DFT (r2SCAN) gives Ba3Ta5O15 [P4/mbm] a volumetric mass density of 8.13 g/cm3, an energy above the lowest-energy combination of other phases of -4 meV atom⁻¹, a cohesive energy of 7.11 eV atom⁻¹ and a density of states at the Fermi energy of 0.10 per eV per atom.

DFT-PBEsol predicts that NbMo3N2 [P4mm] has a shear elastic modulus of 155 GPa and a Young's modulus (Y) of 400 GPa.

Boltzmann equation in r2SCAN+U gives triclinic FeO4V (remark: without scattering by spins) a lattice thermal conductivity anisotropy κ_max/κ_min at 300 K (r2SCAN+U, BTE) of 1.16, a lowest directional κ_L at 300 K (r2SCAN+U, phonon BTE) of 3.21 W/m-K and an isotropically averaged lattice contribution to the thermal conductivity at 300 K (DFT+U, r2SCAN functional) of 3.50 W/m-K.

DFT (r2SCAN) predicts that K2GeH2 [P-1] has a shear elastic modulus of 3 GPa and a Young's modulus (Y) of 9 GPa.

DFT (r2SCAN) gives GeMnSr8 [R3m] a K_0 of 16 GPa.

hybrid DFT (HSE06) gives Cu2S [P4_32_12] (element: Cu) an average binding energy E_b of Cu inserted into the lattice voids of -0.49 eV, a ΔV/V_0 on Cu insertion of 31.8 % and a computed band gap after filling with copper of 0.00 eV.

r2SCAN+rVV10 gives Ti3Ni2Sn3 [P3m1] a volumetric mass density of 6.98 g/cm3, an energy above the lowest-energy combination of other phases of 126 meV atom⁻¹, a cohesive energy of 4.80 eV atom⁻¹ and a density of states at the Fermi energy of 0.11 per eV per atom.

DFT (r2SCAN) gives AlGa2Sc [P4/mmm] a width of the spectral range with hyperbolic behavior of 0.00 eV, a C* of 4, a CIELAB lightness of 86, a CIELAB a* of -3, a CIELAB yellow-blue coordinate b* of -1 and a lowest principal plasma energy of 6.41 eV.

DFT (r2SCAN) gives FePd3 [Pmmn] a total magnetic moment per atom of 1.06 Bohr magnetons per atom. Experimentally, FePd3 (Cu3Au type, Pm-3m) has a saturation moment per atom of 1 μB (approximate value).

DFT (r2SCAN) gives LiAg2SbSeS3 [P1] a V/N of 24.1 Å3/atom.

r2SCAN+rVV10 predicts that O10SbV3 [Pc] has a volumetric mass density of 4.00 g/cm3, an energy above the lowest-energy combination of other phases of 15 meV atom⁻¹ and a cohesive energy of 5.54 eV atom⁻¹.

DFT (r2SCAN) gives a (10-10)-oriented BaMgMo3O8 surface [P6_3mc] a surface energy σ of 1.00 J m⁻².

r2SCAN, of the electrons alone, at long wavelengths gives F6SnTi [P1] a birefringence Δn of 0.080 and a refr. index of 1.707.

DFT (r2SCAN) predicts that Cs2Rb2Se [R-3m] has a volumetric mass density of 2.56 g/cm3, a cohesive energy of 1.79 eV atom⁻¹ and a density of states at the Fermi energy of 0.408 per eV per atom.

DFT (r2SCAN) gives rhombohedral AlLaO3 [R-3c] a shear elastic modulus of 110 GPa and a Young's modulus (Y) of 280 GPa.

G0W0 with spin-orbit coupling predicts that ordered Na0.5Li0.5Ca2SbO [I4/mmm] has a computed band gap E_g of 1.64 eV.

DFT (LDA) gives InPS4 [I-4] a volumetric mass density of 3.36 g/cm3 and an energy above the lowest-energy combination of other phases of 4 meV atom⁻¹. Measurements on InPS4 (I-4) find a density of 3.177 g/cm³ (tetragonal, calculated from X-ray cell).

DFT (r2SCAN) predicts that a (101)-oriented Fe3Rh surface [I4/mmm] has a work function φ of 4.08 eV.

r2SCAN, from the Fermi surface gives ordered CuIn1.5Ga0.5 [P-4m2] a directionally averaged Drude plasma energy of 8.01 eV.

isotropic Eliashberg theory in r2SCAN gives In5S7 [C2/m] an isotropic Eliashberg T_c of 0.0 K.

DFT (r2SCAN) gives a (11-22)-oriented Ge5Nb19 surface [P-3] a surface energy σ of 2.29 J m⁻².

r2SCAN+DMFT at 600 K with no U on the anions, paramagnetic, at long wavelengths predicts that LaMoO3 [Pnma] (double counting: following, bands: r2scan, kelvin: 600, wavelength: 633) has a long-wavelength refractive index from DMFT of 2.73.

DFT (r2SCAN) gives BaO12W6 [R-3] (temperature: 300) a r2SCAN-BTE phonon thermal conductivity at 300 K, maximised over all directions of 5.02 W/m-K, a mean κ_lat at 300 K with no phonon–isotope scattering (r2SCAN phonon BTE) of 4.05 W/m-K, a proportion of heat-carrying phonon scattering due to four-phonon interactions in an r2SCAN BTE calculation at 300 K of 5.5 %, a phonon MFP at 50% of cumulative κ_L at 300 K from the Boltzmann transport equation with r2SCAN of 45.9 nm, a κ_L along a at 300 K (BTE, r2SCAN) of 3.54 W/m-K and a κ_lat,b (300 K, BTE, r2SCAN) of 3.54 W/m-K.

DFT (r2SCAN) predicts that a (21-30)-oriented GaMg2Zn3 surface [P6_3/mmc] has a surface energy σ of 0.88 J m⁻².